Crystal; System; Method; Remark; Result
a free-standing (111) film of 5 cation layers cut from polar orthorhombic (Pca21) ZrO2; polar axis c, with 1 × (O replaced by 2 Cl) on each face per 46 Å² cell; r²SCAN+rVV10; "not checked against measurements; it may have no barrier to the lower form; only metastable"; "spacing between cation layers 1 and 2 (counted from the polarization's positive face) 2.996 Å; spacing between cation layers 2 and 3 (counted from the polarization's positive face) 2.999 Å; spacing between cation layers 3 and 4 (counted from the polarization's positive face) 3.002 Å; spacing between cation layers 4 and 5 (counted from the polarization's positive face) 2.992 Å"
a free-standing (-111) film of 5 cation layers cut from monoclinic (P21/c) Hf0.5Zr0.5O2; Hf and Zr in alternate planes, 1×2 cell, bare; r²SCAN+rVV10; not checked against measurements; "spacing between cation layers 1 and 2 (counted from the surface, mean of both faces) 3.162 Å; spacing between cation layers 2 and 3 (counted from the surface, mean of both faces) 3.151 Å"
polar o-phase (Pca21) HfO2 (101) film with 8 layers of metal ions and vacuum on both sides; polar axis along c, 1 O replaced by NH on each surface per 36 Å² cell; r²SCAN+rVV10; "not checked against measurements; it may have no barrier to the lower form; only metastable"; "spacing between cation layers 1 and 2 (counted from the polarization's positive face) 1.369 Å; spacing between cation layers 2 and 3 (counted from the polarization's positive face) 2.012 Å; spacing between cation layers 3 and 4 (counted from the polarization's positive face) 1.767 Å; spacing between cation layers 4 and 5 (counted from the polarization's positive face) 1.844 Å; spacing between cation layers 5 and 6 (counted from the polarization's positive face) 1.850 Å; spacing between cation layers 6 and 7 (counted from the polarization's positive face) 1.919 Å"